First-principles data

compound, space group, theory, absorption of a small sphere in water (400 to 700 nm) [μm²/μm³], absorption of a small sphere in water (700 to 1350 nm) [μm²/μm³]
DyAsSe, Pnma, r2SCAN, 14, 3.3